First-principles data

Crystal & Case & Functional & Remark & Result \\
\hline
TiN (100), bare & reaction HfCp(NMe2)3 → Hf(C5H5)(NMe2)2* + NMe2* (HfCp(NMe2)3 = (cyclopentadienyl)tris(dimethylamido)hafnium), surface cell area 1.16 nm² & r2SCAN+rVV10 & crowded by its periodic images & d$_{TS}$(Hf–N) of the bond cleaved in the reaction 3.79 Å; lower limit on the imaginary-mode wavenumber at the TS 168 cm⁻¹; zero-point correction to the activation energy measured from the separated reactants 0.10 eV \\
uncovered GaN(10$\bar{1}$0) surface & reaction HfCl4 → HfCl3* + Cl* (dissociative adsorption), 0.99 nm² supercell & r2SCAN+rVV10 & - & TS distance between the Hf and N atoms that become bonded 2.14 Å; TS distance between the Cl and Ga atoms that become bonded 2.18 Å; d(Hf–Cl) at the TS (bond cleaved) 3.45 Å; lower bound on ν‡ (imaginary mode, absolute value) 50 cm⁻¹ \\
bare Mo(110) facet & reaction Hf(NMe2)4 → Hf(NMe2)3* + NMe2* (dissociative adsorption), 1.12 nm² supercell & r2SCAN+rVV10 & the saddle covers only a later part of the step & d(Hf–N) at the TS (bond cleaved) 2.88 Å; lower bound on ν‡ (imaginary mode, absolute value) 41 cm⁻¹ \\